First-principles data

- Si₀.₅Ge₀.₅(100) terminated with OH on the Si and H on the Ge of every mixed Si–Ge dimer, in an alternating arrangement along the row, recoil ejection of Si(OH) from the surface, kick along the outward normal to the group Si(OH) as a whole, which has 2 Si-Si and 1 Si-Ge bonds to the surface and whose Si lies 2.18 Å below the highest atom, 1.22 nm² cell at 0 K, one trajectory after a recoil of 8.413 eV: r²SCAN molecular dynamics normal kinetic energy of Si(OH) at 103.29 fs 0.92 eV, normal kinetic energy of Si(OH) at 130.29 fs 0.66 eV